DFT results

Task: estimate the PBEsol ΔSCF on r²SCAN+rVV10 geometries result for a C atom (in C2H7Si; bonded to 3 H and Si; one of 2 alike) of the adsorbed product of the step O-SiMe2(NMe2)* → O-SiHMe2* + MeN=CH2 (earlier: SiMe2(NMe2)2 binds at O-H and loses NMe2 as HNMe2) on α-cristobalite SiO₂ (101) with silanol number αOH = 4.9 nm⁻² (single silanols) (adsorption density 0.61 nm⁻²) (remark: its lab check passed, but had no case like this; the product may have lower forms).
Answer: C 1s XPS peak position on a binding-energy scale zeroed at the adsorbate-free surface's vacuum level and calibrated with one measured line 289.92 eV